Computed values

crystal; symmetry; case; functional; remark; highest zone-center phonon [cm-1]
Ta2Mo; P4/nmm; -; PET-OMat-S (machine-learned potential); without LO-TO splitting; 240
Ag2ZnSnS4; Pc; +1.5% biaxial strain in the (001) plane; HSE; without LO-TO splitting; 354
NiSi2; Pnnm; -; MACE-MPA-0 (machine-learned potential); without LO-TO splitting; 350
AlGaSnI6; R3; +1% uniaxial strain along [1-100]; LDA; without LO-TO splitting; 384